{"formula": "zincblende AsGa", "sg": "F-43m, cubic", "case": "defect pair of a Li interstitial defect and C at the As position, charge 0, C3v symmetry, local vibrational mode: the 3rd highest of 4, 2-fold degenerate", "xc": "r2SCAN", "isotope shift of the harmonic wavenumber (⁶Li in place of ⁷Li at the defect's Li) [cm-1]": 29.1}
{"formula": "amorphous Ga-Zn-O with Ga:Zn = 1:1", "case": "Ga atom (bonded to 5 O at 1.81 to 2.15 Å), sample 8, generated by quenching, no defect introduced", "xc": "LAK on r2SCAN geometries", "remark": "such values missed their lab check; a learned potential made the glass", "quadrupole coupling C_Q of ⁷¹Ga [MHz]": 16.8}
{"formula": "surface-hydroxylated m-ZrO2(-111) (4.5 OH_br/nm²)", "case": "C atom (bonded to 2 O and C) of intact adsorbed tBuCOOH, surface concentration Γ = 0.75 nm⁻²", "xc": "r2SCAN on r2SCAN+rVV10 geometries", "remark": "at best metastable, as a reacted form is lower", "Bader charge of C (ground state) [e]": 1.60}
{"formula": "the reaction Pt(CH2CHCH2)2* → Pt(CH2CHCH2)* + CH2CHCH2* on Si-terminated PtSi(011) (axes b < a < c) precovered with 15.8 Si per nm²", "case": "1.58 nm² cell", "xc": "rev-vdW-DF2", "remark": "this method missed its lab check on clean surfaces' barriers; the surface itself rearranges; the barrier may be far too high, as the path may not begin at the reactant's lowest pose; the search may have missed a lower arrangement of the layer", "activation barrier from the adsorbed reactant [eV]": 0.68}
{"formula": "WH2Cl4 + SiH4 → WH3Cl3 + SiH3Cl (gas-phase ligand exchange)", "xc": "ωB97X-D3(BJ)", "activation entropy at 298 K and 1 bar (from separated reactants, singlet path) [J/(mol K)]": -161.7, "zero-point contribution to the activation enthalpy (from separated reactants, singlet path) [kJ/mol]": 11.7}
{"formula": "ZrSiO4", "sg": "I41/amd", "case": "C on O's site", "xc": "r2SCAN with HSE06 band edges", "remark": "an unsure finite-size correction; the host's gap may be too narrow", "transition level above valence band (+6/+4) [eV]": 1.17, "transition level below conduction band (+6/+4) [eV]": 5.28}
{"formula": "one helium atom introduced into the amorphous TaN structure", "case": "mean over cells, most stable site half filled in equilibrium with ideal He gas", "xc": "r2SCAN", "remark": "not checked against measurements; a learned potential made the glass", "log10 of the gas pressure in bar (25 °C)": 18.4, "log10 of the gas pressure in bar (100 °C)": 15.9, "log10 of the gas pressure in bar (400 °C)": 11.4}
{"formula": "α-cristobalite SiO2(101) with 4.9 single silanols per nm²", "case": "surface O atom (bonded to Si; accepting an H bond from F; 0.1 Å above the adsorbate-free surface's top heavy atom) beside reacted atomic F (turned into HF (with H from the slab, with no bond to the surface)), coverage 0.61 per nm²", "xc": "r2SCAN on r2SCAN+rVV10 geometries", "remark": "other products may be lower", "Bader charge of O (ground state) [e]": -0.86, "local spin moment of O (ground state) [μB]": 0.70}
{"formula": "ordered Ga0.5Al0.5Sb", "sg": "P-4m2, tetragonal", "case": "Ru at the Al position, ordered alloy, chemical potentials referenced to the elemental phases", "xc": "r2SCAN+rVV10 with HSE06 band edges", "remark": "not checked against measurements", "formation energy with Fermi level in mid gap [eV]": 2.33, "most stable charge with Fermi level in mid gap [e]": 1}
{"formula": "carbon incorporated interstitially at the coincidence phase boundary between (110)-oriented NiAl and (0001)-oriented ruthenium", "case": "Γ = 1/0.93 atoms/nm², 8:15 interface supercell, twisted by 30°, Ru lattice strained -0.2% and -2.2%", "xc": "PBEsol", "remark": "the same calculation in r2SCAN missed its lab check; an idealized interface, with no sites tried inside the Ru; the conductor would break within itself first", "Rice-Wang change in the work of separation per solute atom (negative if embrittling) (solute on the Ru fracture surface) [eV]": -0.42}
{"formula": "Ti/Zr(0001) (single adatom)", "xc": "transition-state theory on RPBE with PBEsol's prefactor", "remark": "the same calculation in r2SCAN+rVV10 missed its lab check on barriers; the slab's magnetism may be an artefact; only a scale, as the barrier is under 3 kT", "rate per path of hopping in the easiest direction (25 °C) [s⁻¹]": 1.3e+12, "rate per path of hopping in the easiest direction (100 °C) [s⁻¹]": 1.4e+12, "rate per path of hopping in the easiest direction (250 °C) [s⁻¹]": 1.4e+12, "rate per path of hopping in the easiest direction (400 °C) [s⁻¹]": 1.4e+12}
{"formula": "clean InAs (110)", "case": "reaction Zn(C2H5)2(g) → ZnC2H5* + C2H5* (dissociative adsorption; ZnC2H5 goes to the As atom and C2H5 to the In atom) at two bonded surface atoms (bare In and bare As), 1.57 nm² supercell", "xc": "r2SCAN+rVV10", "Zn-As distance at the transition state (a bond that the reaction forms) [Å]": 2.47, "C-In distance at the transition state (a bond that the reaction forms) [Å]": 2.36, "Zn-C distance at the transition state (a bond that the reaction breaks) [Å]": 2.35, "lower bound on the transition state's imaginary frequency [cm-1]": 78}
{"formula": "reaction Ni(CO)4* → Ni(CO)3* + CO* on Ni-terminated δ-Ni2Si(100) (axes b < a < c) precovered with 4.8 I per nm²", "case": "supercell area of 1.05 nm²", "xc": "harmonic transition-state theory on rev-vdW-DF2", "remark": "this method missed its lab check on clean surfaces' barriers; the layer rearranges into a higher form than its reference, and a lower one may exist; it may split as it lands; the saddle has no imaginary mode on a rigid slab; may be too fast, as any rise to the separated fragments isn't counted", "log10 of the forward rate constant in s⁻¹ (200 °C)": 12.0, "log10 of the forward rate constant in s⁻¹ (300 °C)": 12.1, "log10 of the forward rate constant in s⁻¹ (400 °C)": 12.2}
{"formula": "hexagonal La2O3", "sg": "P-3m1, trigonal", "case": "defect pair of an O vacancy and Ge at the La position, charge state +1, at the O site coordinated by 4 La at 2.37–2.45 Å", "xc": "r2SCAN", "Bader charge of O (one atom 2.2 Å from the defect's centre) [e]": -1.38, "Bader charge of O (mean over 2 atoms 2.7 Å from the defect's centre) [e]": -1.36, "Bader charge of La (one atom 3.0 Å from the defect's centre) [e]": 2.08, "Bader charge of La (mean over 2 atoms 3.1 Å from the defect's centre) [e]": 2.07, "Bader charge of O (mean over 2 atoms 3.2 Å from the defect's centre) [e]": -1.41, "Bader charge of O (mean over 2 atoms 3.3 Å from the defect's centre) [e]": -1.38}
{"formula": "(V_O + H) near the interface of In0.5Ga0.5As(110) with overlying Al2O3", "case": "0.3 Å inside the amorphous Al2O3 layer, measured from interface 1 with the upper (110) face of In0.5Ga0.5As", "xc": "HSE06", "remark": "one site in one model; includes a wider rearrangement of the stack; the passivant doesn't stay bonded at the defect; its depth differs with its charge; not checked against measurements", "binding energy (positive if bound) relative to interstitial H 6.0 Å into the amorphous Al2O3 (Fermi level at the VBM of In0.5Ga0.5As) [eV]": 0.92, "binding energy (positive if bound) relative to interstitial H 6.0 Å into the amorphous Al2O3 (Fermi level at mid-gap of In0.5Ga0.5As) [eV]": 0.40, "binding energy (positive if bound) relative to interstitial H 6.0 Å into the amorphous Al2O3 (Fermi level at the CBM of In0.5Ga0.5As) [eV]": -0.12}
{"formula": "TiN(111), with a full layer of O in the places of the next N, and H on one O in three", "case": "F atom (in HF, which has no bond to the surface; bonded to H; donating an H bond to O) of reacted hexafluorobutadiene (split into C4HF5 (with H from the slab, with no bond to the surface) and HF (with H from the slab, with no bond to the surface)), coverage 1.08 per nm²", "xc": "RPBE ΔSCF on r2SCAN+rVV10 geometries", "remark": "not checked against measurements; an idealized termination; other products may be lower", "core-level F 1s binding-energy shift (relative to F bonded to C in gaseous C4F6, F-C 1.35 Å, after adding the adsorbate-free surface's work function) [eV]": -4.77}
{"formula": "Al2O3/Si(001) stack", "case": "Si atom (bonded to 1 P at 2.29 Å and 3 Si at 2.36 to 2.44 Å; bonded to the added P; 1.7 Å into the Si from the interface) at a Si dangling bond (backed by three Si) with P in place of the Si (charge 0; 0.7 Å into the Si from the interface) in a stack", "xc": "HSE06", "remark": "one small model of the interface", "intrinsic-atomic-orbital (IAO) charge of Si (ground state) [e]": 0.04}
{"formula": "CoSi", "sg": "P213", "case": "free-standing 1.35 nm diameter [110] nanowire, 84 atoms per repeat, as Co42Si42", "xc": "PBEsol on rescaled r2SCAN geometries", "remark": "not checked against measurements", "excess energy over the bulk crystal (0 K) [eV/atom]": 0.542, "excess energy per nominal surface area (0 K) [J/m²]": 2.77}
{"formula": "Te diffusion along the Σ5 (310)[001] symmetric tilt grain boundary in fcc Rh", "xc": "PBEsol", "remark": "the same calculation in r2SCAN missed its lab check; may depend on the cell's width", "activation energy including any defect formation (along [001]) [eV]": 1.81, "activation energy in the easiest direction minus the bulk's [eV]": -1.70, "activation energy in the easiest direction minus the bulk's, plus the segregation energy [eV]": -2.76}
{"formula": "AlH(CH3)2(ads) → Al(CH3)2(ads) + H(ads) on Al3Ti(110) (Al termination, Cl precoverage 10.0 nm⁻²)", "case": "supercell area of 1.4 nm²", "xc": "harmonic transition-state theory on r2SCAN+rVV10//rev-vdW-DF2", "remark": "the same calculation in rev-vdW-DF2 missed its lab check on clean surfaces' barriers; the layer has a lower arrangement that the search missed; the barrier may be far too high, as the path may not begin at the reactant's lowest pose; the saddle has no imaginary mode on a rigid slab; the surface itself rearranges; may include a further rebuilding of the surface; any barrier to entering the layer is left out", "log10 of the reaction probability per collision from the gas (300 °C, if the layer doesn't block it)": -0.1}
{"formula": "TS2 for cleavage of the Ga–P bond of the GaP model cluster Ga(OH)2(H2O)-PH2 by H3PO4 in water", "case": "6 further explicit waters, etchant at 1 mol/L, a path on which the metal first binds the new group; at this point: H transfer", "xc": "ωB97M-V/SMD//B3LYP-D4", "Ga-P Wiberg bond order (bond to the leaving group)": 0.77, "intrinsic atomic orbital charge on the central Ga [e]": 1.12, "intrinsic atomic orbital charge on the leaving P [e]": 0.03}
{"formula": "Si2Ti", "sg": "Cmcm, orthorhombic", "case": "S at a vacancy trap on the Ti sublattice, sulfur with 8 Si in its first coordination shell", "xc": "r2SCAN", "Bader charge of S [e]": -1.60, "Bader volume of S [Å³]": 18.5}
{"formula": "the reaction MoCp2Cl2* + Al* → MoCp2Cl* + AlCl* on Mo(110) precovered with 14.3 Al per nm²", "case": "1.75 nm² cell", "xc": "rev-vdW-DF2", "remark": "this method missed its lab check on clean surfaces' barriers; the barrier may be too high, as the path starts above the reactants' lowest state; a lower path, on which other bonds change too, may exist; it binds differently on the clean surface; the clean surface's cell may differ in width", "energy of the transition state less that on the clean surface, both relative to the gas [eV]": 2.90}
{"formula": "Au/Ir(100) (single adatom)", "xc": "RPBE", "remark": "the same calculation in r2SCAN+rVV10 missed its lab check on barriers", "hopping diffusion barrier in the easiest direction [eV]": 0.455}